## stannite-type Cu<sub>2</sub>HgSiTe<sub>4</sub>, substitutional palladium on the silicon site, 1-in-4 replacement
DFT (r2SCAN) results
unit-cell parameter a: 6.147 Å
unit-cell parameter c: 11.84 Å
doped-site bond distance d<sub>avg</sub>, averaged over the 4 nearest neighbours: 2.588 Å
relative change in volume per atom: -0.166 %

## ordered In<sub>0.5</sub>Ga<sub>0.5</sub>P (Cm)
DFT (r2SCAN) results
unit-cell parameter a: 13.29 Å
unit cell dimension b: 4.003 Å
unit-cell parameter c: 6.979 Å

## KNaLaTaO<sub>5</sub> (P4/nmm), substitutional titanium on the tantalum site, 1-in-4 replacement
hybrid DFT (HSE06) results
unit-cell parameter a: 5.776 Å
unit-cell parameter c: 8.351 Å
doped-site bond distance d<sub>avg</sub>, averaged over the 5 nearest neighbours: 1.887 Å
relative change in volume per atom: -0.467 %

## Ru3Sn7 (Im-3m), Zn substituting for Sn (7-fold site), 1 in 28
DFT (r2SCAN) results
unit-cell parameter a: 9.384 Å
doped-site bond distance d<sub>avg</sub>, averaged over the 7 nearest neighbours: 2.808 Å
relative change in volume per atom: -0.677 %

## c-zirconium(IV) nitride, substitutional calcium on the zirconium site, 1-in-12 replacement
DFT (r2SCAN) results
unit-cell parameter a: 6.791 Å
doped-site bond distance d<sub>avg</sub>, averaged over the 8 nearest neighbours: 2.450 Å
relative change in volume per atom: 0.635 %

## LuMn<sub>4</sub>Al<sub>8</sub> (C2/m), substitutional tin on the aluminum site (14-fold site), 1-in-16 replacement
DFT (r2SCAN) results
unit-cell parameter a: 10.04 Å
unit cell dimension b: 8.731 Å
unit-cell parameter c: 4.895 Å
doped-site bond distance d<sub>avg</sub>, averaged over the 14 nearest neighbours: 2.897 Å
relative change in volume per atom: 1.707 %

## Mg<sub>5</sub>Rh<sub>6</sub>Cu (C2/m)
DFT (r2SCAN) results
unit-cell parameter a: 7.507 Å
unit cell dimension b: 12.99 Å
unit-cell parameter c: 4.328 Å

## TiCrC2 (P63/mmc), N substituting for C, 1 in 16
DFT (r2SCAN) results
unit-cell parameter a: 2.928 Å
unit-cell parameter c: 9.726 Å
doped-site bond distance d<sub>avg</sub>, averaged over the 7 nearest neighbours: 2.123 Å
relative change in volume per atom: -0.249 %